Computed values

RhPd4Ni4, (100) slab, thickness t ≈ 8 Å (ordered-cell indices), Au substitution at the outermost Ni sites by BEEF-vdW -> work function φ 5.30 eV
orthorhombic Ag2PO4(001) (Fddd, orthorhombic), slab thickness = 14.8 Å by HSE06 -> work function φ 7.97 eV
MgSc2Ir, (110) slab, ~9 Å thick, indexed on the ordered crystal's axes by r²SCAN -> work function φ 3.63 eV
rhombohedral MgAu4CuAl2(10-10) (R-3m, rhombohedral), slab thickness = 6.4 Å by r2SCAN+D3(BJ)-ATM (remark: doubtful: the cells may differ in a second way, such as a distortion that only some of them made, so their differences needn't come from the stated change) -> work function φ 4.43 eV